Calculated properties

Task: estimate the vdW-DF2 result for Se substituting for Ge in zinc-blende SiGe [F-43m] (1 in 27) (remark: doubtful: it includes the strain energy of another functional's geometry).
Answer: substitutional energy 1.5 eV

Q: What does vdW-DF-cx give for a Fe(Ti) center in hexagonal Ti3Al intermetallic [No. 194] (substitution level 1/18) (remark: doubtful: it includes the strain energy of another functional's geometry)?
A: The substitutional energy is 0.6 eV.

Task: estimate the PBEsol result for Ge substituting for Al in Au8Ag3Al2 [Cmmm] (1 in 4).
Answer: substitutional energy 1.3 eV

Q: What does PBEsol give for a Ti(Ta) center in tetragonal Ta2Nb2Ru intermetallic [No. 139] (substitution level 1/10)?
A: The substitutional energy is -0.3 eV.